Simulation summary

Within r²SCAN+rVV10, Ba2Sc2Ge2O [I4/mmm] is found to have a wavelength of the dip in R(λ) of 600 nm and a reflectivity at the dip wavelength of 35 %.